Calculated properties

When a shorted capacitor of wurtzite ZnO (0001) between V-ended VN(111) electrodes (8 cation planes thick, rock-salt VN strained to fit the film, single domain) is calculated with r2SCAN+rVV10 (remark: not checked against measurements; an electrode reconstructed; an interface reacted), the out-of-plane lattice strain in the center of the film relative to bulk under the same in-plane strain is 0.4 %.
When a wurtzite-phase GaN(0001) capacitor with SrO-terminated SrVO$_3$(001) top and bottom electrodes shorted together (8 cation monolayers, cubic SrVO$_3$ perovskite epitaxially strained to the film, atomically sharp interfaces, single domain) is calculated with r2SCAN+rVV10 (remark: not checked against measurements; an electrode reconstructed), the out-of-plane lattice strain in the center of the film relative to bulk under the same in-plane strain is -0.4 %.